With r²SCAN+U, we obtain for La2CoAlO6 in No. 148 (temperature: 300) a phonon thermal conductivity κph in the direction where it is highest, from the Boltzmann equation with r2SCAN+U at 300 K of 6.49 W/(m·K), a κl,avg (300 K, isotopically pure, BTE, r²SCAN+U) of 5.40 W/(m·K), a four-phonon scattering fraction for heat-carrying modes at 300 K from the Boltzmann transport equation with r2SCAN+U of 12 % and a phonon mean free path at 50% cumulative lattice thermal conductivity at 300 K (BTE, r2SCAN+U) of 3.7 nm. With r²SCAN+U, we obtain for Ca2CoNbO6 in No. 148 (temperature: 300) a phonon thermal conductivity κph in the direction where it is highest, from the Boltzmann equation with r2SCAN+U at 300 K of 3.01 W/(m·K), a κl,avg (300 K, isotopically pure, BTE, r²SCAN+U) of 2.93 W/(m·K), a r2SCAN+U average phonon linewidth-to-frequency ratio at 300 K of 4.0 %, a fraction of the lattice thermal conductivity from wave-like tunneling at 300 K in r2SCAN with a Hubbard U correction of 22 %, a four-phonon scattering fraction for heat-carrying modes at 300 K from the Boltzmann transport equation with r2SCAN+U of 23 % and a phonon mean free path at 50% cumulative lattice thermal conductivity at 300 K (BTE, r2SCAN+U) of 1.8 nm. With r²SCAN+U, we obtain for α-manganese(IV) fluoride (temperature: 300) (remark: without scattering by spins) a phonon thermal conductivity κph in the direction where it is highest, from the Boltzmann equation with r2SCAN+U at 300 K of 3.35 W/(m·K), a κl,avg (300 K, isotopically pure, BTE, r²SCAN+U) of 2.56 W/(m·K), an a-axis lattice thermal conductivity κ_lat at 300 K (r2SCAN+U, phonon BTE) of 3.35 W/(m·K), a lattice contribution to the thermal conductivity along b at 300 K (Peierls–Boltzmann equation, r2SCAN with a Hubbard U correction) of 3.35 W/(m·K) and a κL along c at 300 K (r2SCAN+U, phonon BTE) of 0.98 W/(m·K).